formula, case, theory, lowest Wiberg bond order from Ga to the ligand's amine N, highest Wiberg bond order from Ga to the ligand's amine N, minimum Ga–water Wiberg bond order, Ga–H₂O Wiberg bond order (highest value)
aqueous [Ga(C2H8N2)2(H2O)2]³⁺, "octahedral, singlet, ligand bound by 4 amine N; ligand, in any protonation state: ethylenediamine", ωB97M-V/SMD//B3LYP-D4 with no outer waters, 0.44, 0.46, 0.35, 0.36